Relaxed structures from a DFT study of the reaction B-C + CH3OH → B-OCH3 + H-C of one molecule with one B-C bond in amorphous SiBCN with 8% H (modelled as Si28B24N54C8H10)

They can include metastable forms, forms that only their symmetry keeps from distorting, and reference structures, such as a clean host or a free molecule. Many lattices were held, and may come from another functional. Learned potentials proposed many of the starting structures, and made any amorphous part.

A cell of the film with the gas or its products, at a minimum along the reaction's path (24 B, 9 C, 14 H, 54 N, 1 O and 28 Si atoms), relaxed in r2SCAN+rVV10:
130
Lattice="10.8707 -0.2289 -0.0519 -0.2231 10.5665 0.1916 -0.0563 0.1841 11.2328" pbc="T T T"
N 10.828 -0.059 0.194
H 0.806 6.039 0.248
Si 5.004 7.033 0.301
N 2.253 0.974 0.474
N 3.3 4.255 0.474
H 2.544 3.587 0.563
Si 8.506 2.067 0.654
N 9.231 3.608 0.713
B 0.868 1.149 0.824
N 6.697 7.293 0.838
N 8.723 8.827 0.916
B 9.377 10.154 1.035
Si 5.7 2.931 1.385
N 6.99 1.887 1.526
N 3.869 6.752 1.494
N 9.02 0.675 1.565
N 4.192 10.076 1.554
Si 3.286 0.773 1.823
N 0.611 2.054 1.891
Si 3.932 5.053 1.9
B 9.33 4.209 2.033
Si 7.107 5.894 2.07
Si 7.591 8.38 2.186
C 5.796 4.555 2.317
N 4.346 2.124 2.357
N 8.705 5.417 2.408
Si 7.647 0.76 2.613
N 6.769 9.738 2.75
B 0.497 3.097 2.883
B 0.654 1.032 2.98
N 10.065 3.474 3.046
Si 3.228 7.104 3.036
Si 5.067 9.602 2.979
N 2.823 5.336 3.218
H 0.923 7.457 3.162
C 2.075 0.432 3.27
N 1.795 7.958 3.349
C 7.378 7.13 3.479
N 4.56 8.113 3.643
N 10.502 0.831 3.934
N 7.925 1.709 4.05
B 8.535 6.033 3.959
N 5.219 0.161 4.051
Si 4.768 1.772 4.053
C 1.503 3.091 4.145
B 2.337 1.796 4.173
Si 9.524 2.303 4.155
B 2.505 4.329 4.296
Si 6.243 4.442 4.281
Si 1.603 9.343 4.332
Si 5.854 7.341 4.481
N 5.237 5.774 4.739
N 9.771 6.554 4.715
N 7.842 4.924 4.832
H 10.4 5.762 4.878
N -0.022 9.415 4.978
B 0.126 0.256 5.113
N 3.412 1.711 5.146
C 5.783 2.831 5.14
H 5.071 10.26 5.151
B 7.119 1.954 5.265
B 0.677 2.491 5.537
N 3.287 4.439 5.478
B 4.052 5.693 5.521
N 10.19 2.763 5.695
Si 10.195 7.844 5.783
N 2.56 9.318 5.77
Si 2.859 0.396 6.136
N 6.105 8.005 6.104
C 0.997 1.047 6.249
B 7.962 5.076 6.304
N 7.775 1.385 6.436
Si 4.323 3.398 6.36
B 7.503 7.638 6.455
C 3.708 6.707 6.614
N 8.669 8.499 6.563
N 0.682 7.541 6.848
B 5.049 7.448 6.924
Si 2.392 7.952 6.873
Si 9.119 2.475 6.97
N 7.656 6.316 7.059
N 8.141 3.894 7.165
N 5.238 4.62 7.31
N 3.958 0.159 7.453
H 0.472 6.782 7.511
B 7.228 1.077 7.73
N 3.571 2.715 7.803
B 4.301 5.679 7.931
Si 0.361 0.679 8.004
Si 6.632 3.913 8.016
Si 8.601 9.192 8.174
N 9.95 1.661 8.338
Si 4.581 1.455 8.404
N 5.204 7.082 8.399
N 8.017 0.088 8.47
C 6.296 2.095 8.489
N 2.961 8.538 8.483
B 2.766 9.998 8.542
N 10.208 9.539 8.566
Si 6.994 6.596 8.655
H -0.021 8.98 8.696
B 2.957 3.612 8.774
N 1.843 0.234 8.911
B 8.79 1.172 9.147
N 3.387 4.995 9.063
B 4.179 8.046 9.112
H 1.567 5.689 9.291
N 7.796 8.014 9.327
N 6.976 5.031 9.37
O 0.618 5.902 9.408
N 2.059 2.905 9.642
N 4.199 0.825 9.998
B 6.738 2.367 9.973
Si 2.518 1.29 10.071
N 8.098 1.917 10.233
H 1.477 3.448 10.273
B 6.016 4.71 10.394
B 3.755 5.027 10.483
H 1.133 7.642 10.467
N 4.461 8.47 10.468
C 0.491 6.752 10.551
H 10.317 6.84 10.559
N 5.931 3.332 10.847
N 5.04 5.703 10.804
Si 7.444 8.648 10.92
N 6.381 10.01 11.027
H 8.927 4.377 11.146
Si 4.683 10.096 11.116
H 0.114 10.227 11.065
H 7.098 0.264 11.172

A cell of the film with the gas or its products, at a minimum along the reaction's path (24 B, 9 C, 14 H, 54 N, 1 O and 28 Si atoms), relaxed in r2SCAN+rVV10:
130
Lattice="10.8707 -0.2289 -0.0519 -0.2231 10.5665 0.1916 -0.0563 0.1841 11.2328" pbc="T T T"
H 8.891 4.273 0.09
H 7.159 0.112 0.161
N 10.797 -0.019 0.31
Si 5.049 7.102 0.439
N 2.229 1.024 0.61
N 3.304 4.369 0.698
Si 8.453 2.127 0.801
H 2.556 3.696 0.809
B 0.837 1.174 0.94
N 9.166 3.673 0.869
N 6.727 7.335 1
N 8.732 8.876 1.074
B 9.354 10.213 1.171
Si 5.65 2.991 1.548
N 3.923 6.859 1.629
N 8.971 0.73 1.686
N 6.937 1.935 1.675
N 4.191 10.143 1.692
Si 3.258 0.813 1.956
N 0.541 2.04 2.019
Si 3.969 5.175 2.117
B 9.284 4.243 2.2
Si 7.117 5.953 2.249
Si 7.614 8.425 2.347
N 4.284 2.19 2.506
C 5.799 4.613 2.503
N 8.712 5.471 2.589
Si 7.6 0.801 2.747
N 6.765 9.773 2.887
B 0.384 3.036 3.032
B 0.58 0.977 3.085
Si 3.252 7.289 3.119
Si 5.073 9.687 3.119
N 9.983 3.454 3.193
H 0.953 7.495 3.204
C 2.019 0.393 3.353
N 2.887 5.593 3.424
N 1.781 8.066 3.374
C 7.396 7.195 3.649
N 4.573 8.212 3.811
N 10.403 0.75 4.031
B 8.536 6.073 4.148
N 5.241 0.261 4.172
N 7.852 1.706 4.199
Si 4.698 1.851 4.209
B 2.247 1.672 4.265
Si 9.453 2.256 4.286
C 1.287 2.827 4.329
Si 1.576 9.354 4.447
Si 6.255 4.49 4.454
H 1.913 3.635 4.644
Si 5.886 7.449 4.646
B 2.481 5.102 4.734
N 5.341 5.876 4.934
H 10.506 5.917 4.883
N 9.743 6.6 4.921
N 7.858 4.944 5
N -0.036 9.389 5.082
B 0.052 0.21 5.226
N 3.325 1.697 5.231
C 5.752 2.871 5.309
O 1.292 5.502 5.336
H 5.094 10.359 5.271
B 7.055 1.955 5.416
N 3.452 4.506 5.601
B 0.534 2.349 5.698
B 4.203 5.773 5.747
N 10.069 2.651 5.83
N 2.558 9.346 5.875
Si 10.18 7.886 5.962
Si 2.811 0.422 6.259
N 6.124 8.096 6.287
C 0.911 0.971 6.411
Si 4.387 3.507 6.55
B 7.97 5.106 6.465
N 7.687 1.379 6.595
C 1.072 4.983 6.646
B 7.513 7.69 6.631
H 1.324 3.915 6.7
N 8.678 8.551 6.748
C 3.736 6.785 6.794
H 0.016 5.112 6.886
Si 2.41 8.038 7.032
Si 9.035 2.45 7.121
B 5.069 7.533 7.104
N 0.663 7.745 7.116
N 7.663 6.357 7.224
N 8.138 3.92 7.334
H 1.715 5.47 7.378
N 5.277 4.701 7.501
N 3.912 0.238 7.575
H 0.435 7.036 7.813
B 7.163 1.099 7.903
N 3.557 2.807 7.937
B 4.328 5.755 8.139
Si 0.312 0.681 8.174
Si 6.652 3.963 8.206
Si 8.573 9.236 8.361
Si 4.544 1.522 8.529
N 9.903 1.68 8.491
N 7.966 0.125 8.642
N 5.22 7.134 8.572
N 2.982 8.618 8.639
C 6.261 2.147 8.653
B 2.756 10.076 8.7
Si 7 6.636 8.825
N 10.157 9.576 8.826
B 2.978 3.697 8.946
H -0.068 9.019 8.922
N 1.815 0.298 9.059
B 8.744 1.211 9.312
N 3.425 5.058 9.254
B 4.193 8.115 9.269
N 7.787 8.053 9.498
N 6.999 5.077 9.557
N 2.087 2.979 9.814
N 4.177 0.854 10.116
B 6.691 2.413 10.137
Si 2.503 1.346 10.214
N 8.056 1.977 10.382
H 1.577 3.515 10.508
B 6.015 4.763 10.564
N 4.495 8.536 10.611
B 3.755 5.111 10.678
N 5.893 3.385 11.008
N 5.059 5.765 10.973
Si 7.453 8.696 11.088
N 6.39 10.063 11.202
H 0.064 10.253 11.186
Si 4.691 10.157 11.258

A cell of the film after the reaction (24 B, 9 C, 14 H, 54 N, 1 O and 28 Si atoms), relaxed in r2SCAN+rVV10:
130
Lattice="10.8707 -0.2289 -0.0519 -0.2231 10.5665 0.1916 -0.0563 0.1841 11.2328" pbc="T T T"
H 8.889 4.273 0.09
H 7.158 0.113 0.159
N 10.788 -0.011 0.297
Si 5.047 7.102 0.441
N 2.226 1.02 0.608
N 3.303 4.369 0.698
Si 8.453 2.127 0.803
H 2.554 3.695 0.809
B 0.833 1.175 0.935
N 9.166 3.674 0.869
N 6.725 7.337 1.001
N 8.731 8.878 1.072
B 9.351 10.216 1.168
Si 5.649 2.99 1.548
N 3.921 6.858 1.633
N 8.971 0.731 1.689
N 6.936 1.934 1.675
N 4.19 10.142 1.692
Si 3.256 0.811 1.954
N 0.541 2.039 2.017
Si 3.967 5.173 2.119
B 9.284 4.243 2.2
Si 7.116 5.953 2.25
Si 7.615 8.426 2.347
N 4.282 2.19 2.506
C 5.798 4.612 2.504
N 8.712 5.471 2.59
Si 7.599 0.8 2.749
N 6.764 9.772 2.885
B 0.384 3.034 3.029
B 0.579 0.977 3.084
Si 3.251 7.286 3.125
Si 5.072 9.687 3.119
N 9.983 3.453 3.192
H 0.951 7.486 3.218
C 2.017 0.387 3.35
N 2.886 5.589 3.426
N 1.778 8.059 3.385
C 7.396 7.195 3.649
N 4.572 8.212 3.813
N 10.405 0.753 4.033
B 8.536 6.074 4.148
N 5.243 0.262 4.171
N 7.852 1.707 4.2
Si 4.697 1.851 4.208
B 2.243 1.663 4.262
Si 9.453 2.258 4.287
C 1.291 2.828 4.325
Si 6.254 4.491 4.455
Si 1.574 9.352 4.45
H 1.959 3.618 4.601
Si 5.885 7.45 4.646
B 2.476 5.096 4.737
N 5.34 5.876 4.934
H 10.504 5.916 4.886
N 9.743 6.602 4.92
N 7.857 4.945 5.001
N -0.036 9.394 5.089
B 0.054 0.216 5.229
N 3.323 1.693 5.227
C 5.75 2.871 5.309
O 1.286 5.491 5.337
H 5.097 10.36 5.27
B 7.055 1.956 5.417
N 3.451 4.508 5.606
B 0.54 2.361 5.699
B 4.201 5.774 5.747
N 10.07 2.655 5.83
N 2.556 9.348 5.878
Si 10.179 7.887 5.963
Si 2.811 0.423 6.261
N 6.124 8.096 6.288
C 0.913 0.979 6.411
B 7.969 5.107 6.466
N 7.688 1.381 6.596
Si 4.39 3.51 6.553
C 1.071 4.976 6.648
B 7.513 7.691 6.632
H 1.325 3.907 6.703
N 8.677 8.552 6.748
C 3.736 6.786 6.794
H 0.016 5.103 6.892
Si 2.409 8.039 7.033
Si 9.037 2.452 7.12
B 5.069 7.534 7.105
N 0.663 7.742 7.115
N 7.663 6.357 7.224
N 8.139 3.922 7.335
H 1.717 5.464 7.376
N 5.279 4.702 7.504
N 3.914 0.239 7.576
H 0.435 7.029 7.809
B 7.165 1.101 7.904
N 3.559 2.807 7.938
B 4.329 5.757 8.14
Si 0.313 0.685 8.172
Si 6.654 3.964 8.208
Si 8.573 9.237 8.36
Si 4.546 1.523 8.53
N 9.904 1.682 8.491
N 7.968 0.126 8.642
N 5.22 7.135 8.573
N 2.983 8.619 8.64
C 6.262 2.148 8.654
B 2.757 10.076 8.7
Si 7 6.637 8.825
N 10.159 9.578 8.822
B 2.979 3.698 8.947
H -0.066 9.021 8.915
N 1.816 0.299 9.057
B 8.745 1.213 9.313
N 3.425 5.059 9.255
B 4.193 8.116 9.271
N 7.786 8.055 9.497
N 7 5.078 9.559
N 2.087 2.979 9.815
N 4.177 0.855 10.118
B 6.692 2.413 10.138
Si 2.503 1.346 10.213
N 8.057 1.977 10.383
H 1.577 3.514 10.508
B 6.014 4.764 10.566
N 4.493 8.535 10.613
B 3.754 5.111 10.679
N 5.893 3.386 11.009
N 5.058 5.765 10.974
Si 7.452 8.695 11.087
N 6.389 10.062 11.201
H 0.053 10.263 11.169
Si 4.69 10.157 11.258

A cell of the film with the gas or its products, at a minimum along the reaction's path (24 B, 9 C, 14 H, 54 N, 1 O and 28 Si atoms), relaxed in r2SCAN+rVV10:
130
Lattice="11.104 -0.0794 -0.009 -0.0814 11.1302 0.3757 -0.0096 0.3697 10.8631" pbc="T T T"
Si 5.942 3.816 0.337
N 5.608 5.47 0.312
N 10.903 7.205 0.311
C 2.495 7.526 0.498
N 3.861 10.132 0.479
N 9.065 8.936 0.583
B 8.104 7.808 0.727
N 10.781 3.275 0.776
N 2.249 4.789 0.818
N 10.86 10.424 1.067
B 9.407 10.191 1.243
H 5.485 5.811 1.275
B 2.193 6.155 1.334
Si 5.718 8.32 1.264
C 2.148 1.771 1.377
Si 3.928 2.258 1.417
B 4.818 10.796 1.403
Si 1.311 3.434 1.479
Si 2.931 9.015 1.569
N 8.904 0.057 1.746
N 7.138 7.475 1.803
N 4.603 0.772 1.869
N 6.126 3.343 1.946
B 9.954 3.592 1.945
Si 10.736 6.442 1.867
C 6.009 9.995 1.893
N 9.57 4.968 2.206
B 0.435 10.053 2.213
N 1.878 10.118 2.433
N 1.27 6.378 2.454
C 4.294 8.218 2.532
B 5.071 4.201 2.747
Si 2.096 0.57 2.782
N 3.91 3.354 2.808
N 9.946 7.475 2.899
Si 7.342 10.72 2.872
B 6.983 2.789 2.977
N 9.908 2.553 3.13
B 5.078 9.43 3.106
Si 10.013 0.183 3.199
B 8.474 5.033 3.239
N 5.263 5.471 3.172
N 1.151 3.385 3.295
B 9.544 8.78 3.285
B 0.198 2.301 3.363
N 10.624 9.718 3.361
N 0.497 0.945 3.466
Si 4.94 0.676 3.595
C 6.777 1.214 3.571
N 7.828 3.782 3.629
Si 7.315 7.432 3.589
Si 4.445 6.792 3.76
C 8.127 9.072 3.84
B 1.469 6.799 3.933
Si 2.77 2.929 3.996
B 9.824 6.559 4.021
H 0.551 8.93 4.002
N 3.204 1.181 4.066
N 8.41 6.156 4.179
O 1.362 8.351 4.296
H 3.149 9.364 4.424
N 5.027 10.104 4.409
N 8.957 0.1 4.582
Si 9.114 3.068 4.611
N 2.881 6.476 4.581
N 5.877 7.531 4.572
B 7.83 1.084 4.73
C 0.103 6.253 4.683
H 5.96 3.987 5.017
C 2.295 9.139 5.034
B 8.163 9.943 5.097
Si 0.624 4.525 5.179
H 1.803 10.074 5.318
N 2.312 3.831 5.394
Si 5.733 8.924 5.556
N 8.125 2.121 5.675
N 10.257 3.712 5.72
N 5.936 3.504 5.922
Si 2.876 5.379 5.893
H 2.606 8.605 5.923
N 7.193 9.684 6.124
B 7.311 3.12 6.337
H 0.252 9.189 6.363
Si 0.049 6.834 6.496
N 4.357 5.334 6.707
N 1.207 5.514 6.806
B 5.08 4.038 6.912
H 8.838 6.566 6.852
N 4.891 8.278 6.901
N 0.472 8.458 7.037
H 7.195 10.175 7.013
N 9.699 6.136 7.195
Si 9.644 4.405 7.253
N 7.978 3.918 7.394
H 4.268 8.892 7.43
Si 4.91 6.697 7.64
H 4.561 1.031 7.848
B 1.051 4.825 8.129
N 5.354 3.498 8.25
N 10.885 4.111 8.488
N 6.333 6.161 8.496
Si 6.794 4.442 8.574
Si 1.108 8.899 8.606
N 4.255 1.24 8.8
N 2.278 5.067 8.846
N 3.722 7.051 8.833
B 2.447 6.489 8.884
N 2.774 9.619 9.005
B 4.659 2.589 9.191
N 1.249 7.284 9.2
H 9.361 1.447 9.497
N 10.376 1.513 9.571
H 8.537 7.516 9.609
N 10.99 9.604 9.616
N 1.774 0.645 9.95
Si 11.016 3.1 9.922
Si 3.155 11.089 9.874
Si 3.714 8.348 9.965
N 1.605 3.041 10.074
N 7.286 3.938 10.138
Si 6.333 6.907 10.088
Si 2.798 4.277 10.243
Si 0.103 11.276 10.316
N 7.968 7.325 10.433
N 5.401 8.375 10.418
H 8.106 4.42 10.519
C 4.375 3.309 10.601
B 1.136 7.572 10.613
B 10.29 8.808 10.714
B 1.886 1.824 10.779

A cell of the film with the gas or its products, at a minimum along the reaction's path (24 B, 9 C, 14 H, 54 N, 1 O and 28 Si atoms), relaxed in r2SCAN+rVV10:
130
Lattice="11.104 -0.0794 -0.009 -0.0814 11.1302 0.3757 -0.0096 0.3697 10.8631" pbc="T T T"
Si 5.972 3.713 0.23
N 5.637 5.366 0.219
C 2.493 7.421 0.373
N 3.877 10.021 0.438
N 9.103 8.808 0.498
B 8.134 7.692 0.648
N 10.818 3.188 0.663
N 2.296 4.661 0.699
N 10.967 10.196 1.081
H 5.52 5.71 1.179
B 2.218 6.031 1.158
Si 5.749 8.206 1.178
B 9.495 10.012 1.216
C 2.173 1.619 1.283
Si 3.952 2.142 1.296
Si 1.348 3.3 1.348
B 4.849 10.681 1.341
Si 2.953 8.876 1.504
Si 10.714 6.323 1.71
N 7.168 7.365 1.726
N 4.658 0.682 1.773
N 6.157 3.225 1.836
B 9.984 3.496 1.833
C 6.03 9.87 1.843
N 9.581 4.87 2.078
N 8.894 11.025 2.077
N 1.286 6.228 2.29
B 0.499 9.824 2.28
C 4.325 8.069 2.411
N 1.947 9.901 2.524
B 5.102 4.083 2.634
Si 2.117 0.424 2.717
N 3.927 3.262 2.66
N 9.941 7.355 2.744
Si 7.387 10.585 2.796
B 7.006 2.67 2.874
N 9.937 2.487 3.011
B 5.055 9.295 3.027
B 8.491 4.93 3.123
N 5.294 5.337 3.107
B 0.21 2.192 3.233
N 1.18 3.268 3.163
B 9.609 8.639 3.283
N 0.504 0.837 3.375
N 10.682 9.543 3.408
Si 4.953 0.553 3.501
C 6.806 1.087 3.495
N 7.845 3.679 3.514
Si 7.343 7.325 3.513
Si 4.478 6.682 3.636
Si 9.977 11.104 3.554
B 1.517 6.413 3.7
C 8.168 8.939 3.807
Si 2.801 2.837 3.851
B 9.861 6.454 3.88
N 3.233 1.102 3.957
N 8.452 6.041 4.079
N 4.91 9.973 4.321
N 2.858 6.409 4.423
Si 9.142 2.982 4.485
C 0.173 6.205 4.534
N 5.886 7.428 4.476
B 7.864 0.981 4.656
H 5.996 3.947 4.904
N 8.898 11.105 4.931
B 8.146 9.825 5.048
Si 0.663 4.429 5.071
N 2.36 3.747 5.245
Si 5.67 8.822 5.452
H 1.239 0.786 5.567
N 8.167 2.045 5.574
N 10.284 3.646 5.589
N 5.977 3.448 5.801
Si 2.897 5.297 5.771
H 0.75 8.965 5.955
N 7.118 9.609 6.029
B 7.351 3.062 6.217
C 1.84 0.329 6.347
Si 0.158 6.763 6.345
H 2.44 10.729 6.287
N 4.366 5.247 6.594
N 1.236 5.378 6.669
H 8.932 6.533 6.745
B 5.108 3.953 6.793
N 4.823 8.165 6.78
N 0.715 8.347 6.768
H 2.381 1.087 6.916
H 7.089 10.122 6.907
N 9.796 6.081 7.048
Si 9.682 4.346 7.131
N 8.014 3.873 7.269
H 4.174 8.764 7.297
H -0.065 10.848 7.326
Si 4.907 6.605 7.547
O 0.854 10.774 7.635
H 4.689 0.87 7.817
B 1.065 4.719 8.014
N 5.387 3.403 8.129
N 10.908 3.981 8.368
N 6.346 6.079 8.391
Si 1.166 8.966 8.389
Si 6.82 4.364 8.457
N 4.33 1.127 8.738
N 2.259 5.008 8.755
B 2.437 6.439 8.761
N 3.747 6.931 8.763
N 2.875 9.533 8.919
N 1.273 7.292 9.009
B 4.707 2.493 9.088
H 8.557 7.413 9.526
N 11.004 9.473 9.549
N 10.418 1.363 9.589
H 9.403 1.291 9.675
Si 11.05 2.977 9.825
Si 3.218 10.978 9.815
N 1.823 0.523 9.869
Si 3.739 8.249 9.866
N 1.647 2.929 9.972
N 7.312 3.849 10.019
Si 6.351 6.811 9.992
Si 2.829 4.181 10.113
N 7.987 7.213 10.348
N 5.427 8.277 10.332
Si 0.163 11.111 10.313
H 8.129 4.336 10.401
B 1.139 7.506 10.432
C 4.403 3.213 10.484
B 10.311 8.667 10.604
B 1.923 1.703 10.682
N 10.902 7.409 11.018

A cell of the film after the reaction (24 B, 9 C, 14 H, 54 N, 1 O and 28 Si atoms), relaxed in r2SCAN+rVV10:
130
Lattice="11.104 -0.0794 -0.009 -0.0814 11.1302 0.3757 -0.0096 0.3697 10.8631" pbc="T T T"
Si 5.954 3.829 0.312
N 5.67 5.49 0.32
N 10.924 7.212 0.359
C 2.505 7.53 0.517
N 3.882 10.14 0.49
N 9.089 8.962 0.605
N 2.279 4.774 0.74
B 8.12 7.849 0.716
N 10.799 3.313 0.758
N 10.899 10.413 1.133
Si 5.727 8.373 1.233
H 5.615 5.826 1.292
B 2.21 6.107 1.262
B 9.445 10.198 1.295
C 2.182 1.813 1.359
Si 3.967 2.312 1.425
Si 1.331 3.448 1.448
B 4.822 10.831 1.415
Si 2.941 9.042 1.605
N 8.924 0.089 1.763
N 7.14 7.528 1.773
N 4.596 0.804 1.882
N 6.087 3.295 1.912
B 9.977 3.62 1.942
Si 10.739 6.45 1.912
C 6.019 10.036 1.897
N 9.584 4.996 2.212
B 0.478 10.051 2.299
N 1.308 6.247 2.437
N 1.929 10.207 2.426
C 4.339 8.223 2.515
B 5.105 4.22 2.732
Si 2.11 0.63 2.777
N 3.905 3.435 2.812
N 9.898 7.467 2.912
Si 7.362 10.746 2.875
B 6.969 2.768 2.95
N 9.922 2.608 3.124
N 5.404 5.478 3.141
B 5.083 9.456 3.102
Si 10.036 0.171 3.228
N 1.162 3.414 3.23
B 8.425 5.041 3.181
B 0.207 2.342 3.345
B 9.606 8.8 3.346
N 10.65 9.734 3.412
N 0.502 0.987 3.464
Si 7.315 7.49 3.546
Si 4.93 0.702 3.605
C 6.775 1.22 3.575
N 7.812 3.775 3.564
B 1.975 6.896 3.581
Si 4.598 6.797 3.724
O 1.68 8.21 3.756
C 8.152 9.096 3.857
Si 2.74 2.992 3.976
N 3.208 1.25 4.072
N 8.276 6.146 4.127
B 9.639 6.612 4.063
N 4.988 10.123 4.407
N 3.043 6.397 4.481
H 0.454 7.174 4.502
N 8.959 0.12 4.603
Si 9.108 3.12 4.58
N 5.914 7.576 4.578
H 3.111 9.434 4.598
B 7.843 1.108 4.724
C 2.159 8.983 4.845
C 10.902 6.338 4.897
H 5.967 4.01 4.995
H 1.427 9.772 5.024
B 8.152 9.966 5.111
Si 0.561 4.69 5.261
N 2.228 3.898 5.375
N 8.142 2.164 5.649
Si 5.71 8.959 5.558
N 10.202 3.829 5.711
H 2.289 8.37 5.73
N 5.938 3.525 5.901
Si 2.899 5.392 5.853
N 7.163 9.725 6.13
B 7.309 3.137 6.321
H 0.186 9.224 6.421
N 4.353 5.346 6.7
Si 11.03 6.818 6.692
N 1.165 5.581 6.807
B 5.08 4.046 6.895
N 4.847 8.283 6.879
H 7.159 10.236 7.009
H 8.763 6.58 7.083
N 0.409 8.516 7.119
Si 9.61 4.411 7.298
N 7.957 3.916 7.395
N 9.621 6.144 7.434
H 4.2 8.885 7.395
Si 4.899 6.712 7.64
H 4.564 1.018 7.844
B 1.052 4.816 8.106
N 5.348 3.502 8.229
N 10.904 4.075 8.463
N 6.328 6.174 8.488
Si 6.78 4.45 8.566
Si 1.116 8.932 8.659
N 4.268 1.236 8.797
N 2.281 5.07 8.803
N 3.718 7.05 8.846
B 2.44 6.493 8.882
N 2.782 9.623 9.021
B 4.671 2.586 9.177
N 1.244 7.291 9.214
N 10.379 1.503 9.632
H 8.57 7.548 9.597
H 9.362 1.43 9.681
N 11.013 9.614 9.676
Si 11.034 3.092 9.921
Si 3.171 11.093 9.889
N 1.792 0.643 9.965
N 1.624 3.029 10.029
Si 3.719 8.352 9.975
N 7.296 3.938 10.117
Si 6.358 6.933 10.079
Si 2.816 4.256 10.184
N 7.986 7.374 10.414
N 5.41 8.395 10.396
Si 0.123 11.278 10.386
H 8.116 4.429 10.486
C 4.395 3.325 10.574
B 1.14 7.576 10.634
B 1.914 1.835 10.773
B 10.315 8.824 10.765
